Simulation summary

antiperovskite La3InN in Pm-3m, -1% biaxial strain in the (001) plane by MACE-MPA-0 (machine-learned potential) (remark: without LO-TO splitting) → highest zone-center phonon frequency 186 cm⁻¹